Computed values

* cerium niobium oxide Ce5Nb2O12 (C2/m), (10-1) facet: r2SCAN meta-GGA work function Φ 2.5 eV
* Na3Cd2Cl7 (Cmc21): strained cells' stresses (r²SCAN) input longitudinal modulus for the AMSET calculation 43 GPa
* Al1 C1 Dy1 O1 (P6_3mc), gap: own, wavelength: 589, thickness: 500: r²SCAN with independent particles and r²SCAN+rVV10's gap, at long wavelengths static refractive index in the independent-particle approximation 2.65, independent-particle birefringence Δn in the long-wavelength limit 0.247
* potassium gallium antimonide KGaSb4 (Pnma): HSE06 with spin-orbit coupling where it matters, averaged at 300 K, over all directions average effective mass of holes with the HSE06 hybrid functional 0.39 m0